Computed values

formula; symmetry; system; functional; result; measured
Si3P4; C2/m; -; HSE06; "calculated direct band gap 0.92 eV; crystal density 2.25 g/cm³; ΔE vs. competing phases 71 meV per atom"; -
zinc blende thallium phosphide; -; -; HSE06+D3; E_f 0.19 eV per atom; -
KBaBiUO7; Imma; temperature: 900, carriers: electrons, doping: 19; r2SCAN; "thermoelectric power factor (PF) anisotropy ratio, best/worst axis, with electron doping optimised for the best axis (AMSET, T = 900 K) 95.9; peak dimensionless figure of merit for electron carriers at 900 K with an assumed phonon thermal conductivity κph 0.22; conduction-band deformation potential 3.4 eV; high-frequency dielectric constant used as input to AMSET 4.4; static dielectric constant used in AMSET 15.3; effective polar phonon energy 44 meV"; -
marokite-type magnesium manganite; -; -; r2SCAN+U; "maximum atomic magnetic moment μ_max 3.34 μB; magnetization 0.00 T; lowest energy among non-FM spin configurations, referenced to FM -33 meV per magnetic atom"; MgMn2O4 (phase not stated): saturation moment per atom = 0.029 μB (4.2 K, approximate)
Sc3IrO6; R-3; -; HSE06; calculated direct band gap 3.88 eV; -
Th3P4-type Th3As4; -; temperature: 600, bands: hse06, carriers: holes, doping: 19; AMSET without the carriers' screening of phonons (r2SCAN's bands fitted to HSE06's, with spin-orbit coupling); "p-type Seebeck coefficient S (10¹⁹ cm⁻³, 600 K, AMSET) 428 uV/K; peak thermoelectric power factor (PF) for holes calculated with AMSET at 600 K 49.6 μW/(cm K²); maximum p-type power factor along the best axis at 600 K from AMSET 49.6 μW/(cm K²); AMSET p-type PF_best/PF_worst at 600 K and the optimal doping for the best axis 1.0; maximum p-type thermoelectric figure of merit at 600 K (assumed κL) 1.40"; -
MgGa6SiO12; R-3; -; HSE06; calculated energy band gap 4.72 eV; -
AgCdAlTeSe2; C222_1; -; r2SCAN; K0 50 GPa; -
ThZr2Pd; Cmcm; -; r2SCAN; E_f -0.32 eV per atom; -
Sc4Zr2Si3B3Se3; P-62m; -; r2SCAN; "modulus of elasticity in shear 100 GPa; Young's modulus 240 GPa"; -
Li2MgAg; Fm-3m; (100) facet; r2SCAN; surface energy per unit area 0.71 J m⁻²; -
TaMo3; Imma; (114) facet; r2SCAN; surface energy per unit area 3.05 J m⁻²; -
Hg2TeF5; Fmm2; -; r2SCAN; "lowest plasma energy ħω_p over all polarisations 0.20 eV; intermediate-to-maximum principal plasma frequency ratio 0.26; solar absorptance of a flat surface 62 %; visible light transmittance of a film 10 nm thick 98 %; plasmonic FOM (−Re ε/Im ε) at 633 nm 0.00; R(633 nm) 39 %"; -
Zr2Nb2CN3; P4mm; -; r2SCAN; "crystal density 7.58 g/cm³; atomization energy per atom 7.17 eV per atom; Fermi-level density of states 0.348 per eV per atom"; -
Re8CuAl5; P4/mmm; -; r2SCAN; E_f -0.30 eV per atom; -
ordered K0.5Na0.5GaBiSb3; Pmn2_1; temperature: 300; r2SCAN+rVV10; c-axis phonon thermal conductivity κph at room temperature (Boltzmann transport equation, r²SCAN meta-GGA) 0.41 W/(m K); -